Compound  Case  Theory  Remark  Classical (Franck-Condon) emission energy for radiative electron capture at charge 0 [eV]
monoclinic HfO$_2$  Li$_\text{Hf}$ defect, net spin 1 μB at charge 0 and 0 μB at charge -1  HSE  such energies were too low in their lab check  2.61